Q: What does r2SCAN give for ThZr₅C₅N in P2₁/m?
A: The energy of formation is -1.05 eV per atom.

Task: estimate the r2SCAN result for Be₂AsI in I4̄2d.
Answer: density 4.35 g/cm³, energy above competing phases 95 meV/atom and cohesive energy 3.20 eV/atom

Task: estimate the HSE06 result for La2MgTiO6 in P21/c.
Answer: calculated least direct gap 5.01 eV, calculated band gap with spin-orbit coupling 4.99 eV, density 6.10 g/cm³ and energy above competing phases -7 meV/atom

Q: What does HSE06 with spin-orbit coupling give for LuBiO2 in R-3m?
A: The calculated band gap is 0.00 eV.

Task: estimate the r2SCAN result for CaBi₄O₉ (calcium bismuth oxide) in P2/c.
Answer: shear modulus 42 GPa and Young's modulus 108 GPa

Q: What does r2SCAN+U give for La3Bi5O12 in P-1?
A: The energy of formation is -2.31 eV per atom.

Task: estimate the r2SCAN result for KTi₂CO₂ in P6₃/mmc.
Answer: volume 11.5 Å³ per atom

Task: estimate the r2SCAN result for PaMn2 in Fd-3m.
Answer: density 11.46 g/cm³, energy above competing phases -21 meV/atom, cohesive energy 4.27 eV/atom and states at Fermi level 0.73 per eV per atom

Q: What does r2SCAN+rVV10 give for Lu₂SnS₄ (lutetium tin sulfide) in Pnma?
A: The energy of formation is -1.75 eV per atom.

Q: What does r2SCAN, against HSE06's band edges give for substitutional lithium on the beryllium site (Li_Be) in Be₄BPS₄ in R3m?
A: The defect's acceptor level, above the valence-band top is 0.15 eV and the defect's deepest level, from the nearer band edge is 0.15 eV.

Q: What does r2SCAN+rVV10 give for (NH₄)₃CuAl₄(NH₃)F₁₆ in P1?
A: The calculated band gap is 3.50 eV.

Task: estimate the HSE06 result for ZnInGaP₄H₄ in I4̄.
Answer: energy of formation -0.23 eV per atom